DFT results

- Fe₂PtNi [#156], constrained to the Ru₂PtNi lattice: DFT (PBE) avg. NN distance rNN 2.590 Å, ⟨dNN⟩ (Fe site, 12-fold coordination) 2.675 Å
- PtRhCu₂ [#160], constrained to the PtNiCu₂ lattice: DFT (PBEsol) avg. NN distance rNN 2.483 Å, ⟨dNN⟩ (Rh site, 12-fold coordination) 2.620 Å
- GeSnO₄ [#115], constrained to the HfSnO₄ lattice: DFT (PBEsol) avg. NN distance rNN 1.990 Å, ⟨dNN⟩ (Ge site, 4-fold coordination) 1.964 Å
- In₂Al₂N₃As [#6], applied [100]–[010] shear of +2.25%: DFT (PBEsol) avg. NN distance rNN 2.033 Å, shortest As–X distance (X in the first shell) 2.342 Å, distance from As to its farthest first-shell neighbor 2.554 Å
- BiSbS₃, freestanding sheet, ε_biax = +1.6% in plane: DFT (PBEsol) avg. NN distance rNN 2.552 Å, thickness excluding van der Waals radii 6.509 Å, shortest S–X distance (X in the first shell) 2.475 Å, distance from S to its farthest first-shell neighbor 2.655 Å
- La₄Zr₃O₁₂ [#148], +1.6% biaxial strain parallel to (101̄0), zero out-of-plane strain: DFT (PBE) avg. NN distance rNN 2.172 Å, shortest O–X distance (X in the first shell) 2.080 Å, distance from O to its farthest first-shell neighbor 2.457 Å
- In₂NSb [#160], constrained to the In₂NAs lattice: DFT (PBEsol) avg. NN distance rNN 2.279 Å, ⟨dNN⟩ (Sb site, 4-fold coordination) 2.682 Å
- PtSn₄ [#68], +2% biaxial strain parallel to (001), zero out-of-plane strain: DFT (PBEsol) avg. NN distance rNN 2.810 Å, shortest Sn–X distance (X in the first shell) 2.810 Å, distance from Sn to its farthest first-shell neighbor 3.101 Å
- Sn₃Al [#123], constrained to the In₃Al lattice: DFT (PBE) avg. NN distance rNN 3.130 Å, ⟨dNN⟩ (Sn site, 12-fold coordination) 3.325 Å
- WMoTe4, sheet: DFT (PBE) avg. NN distance rNN 2.732 Å, thickness excluding van der Waals radii 3.617 Å, unit cell dimension a 3.549 Å, length of lattice vector b 6.149 Å, ⟨dNN⟩ (Te site, 3-fold coordination) 2.733 Å
- AgSn₃ [#221], applied [001]–[110] shear of +1.5%: DFT (PBE) avg. NN distance rNN 3.285 Å, shortest Sn–X distance (X in the first shell) 3.285 Å, distance from Sn to its farthest first-shell neighbor 3.320 Å
- hexagonal WC [P-6m2], +2.4% shear strain between [1-100] and [11-20]: r2SCAN meta-GGA avg. NN distance rNN 2.191 Å, shortest W–X distance (X in the first shell) 2.191 Å, distance from W to its farthest first-shell neighbor 2.209 Å
- TiSi₃O₈ [#156], constrained to the GeSi₃O₈ lattice: DFT (PBEsol) avg. NN distance rNN 1.607 Å, ⟨dNN⟩ (Ti site, 4-fold coordination) 1.753 Å
- RbFeZr₂O₆ [#38], constrained to the KFeZr₂O₆ lattice: DFT (PBEsol) avg. NN distance rNN 2.067 Å, ⟨dNN⟩ (Rb site, 7-fold coordination) 2.933 Å
- In₂TeSe, freestanding sheet, ε_biax = +1.5% in plane: DFT (PBEsol) avg. NN distance rNN 2.746 Å, thickness excluding van der Waals radii 5.375 Å, shortest Te–X distance (X in the first shell) 2.820 Å, distance from Te to its farthest first-shell neighbor 2.820 Å
- Ga₂GeSiO₇ [#8], constrained to the In₂GeSiO₇ lattice: DFT (PBEsol) avg. NN distance rNN 1.775 Å, ⟨dNN⟩ (Ga site, 6-fold coordination) 2.144 Å